Computed values

DFT (LDA) gives Ni2MnFe in P4/mmm, No. 123 (remark: doubtful: the cell and its end members may not have kept one structure) an E_mix (ref. NiFe and NiMn, both P4/mmm) of -41.96 meV/atom.